When the MoOCl3/H2 thermal ALD process for Mo on Mo(110) (doses: 10 Pa for 2 s then 100 Pa for 10 s, with 5 s purges) is calculated with a mean-field microkinetic model on r²SCAN+rVV10//rev-vdW-DF2 (worse than guessing on published processes) (remark: this model missed its lab check; saturation is unsure, as dense layers rebuild the surface; no growth of Mo, with solid MoO2 favoured; that may be false, as this functional puts deposition too far uphill), the net growth per cycle (GPC) of Mo at 200 °C is 0.00 atoms/nm², the net growth per cycle (GPC) of Mo at 300 °C is 0.00 atoms/nm² and the net growth per cycle (GPC) of Mo at 400 °C is 0.00 atoms/nm².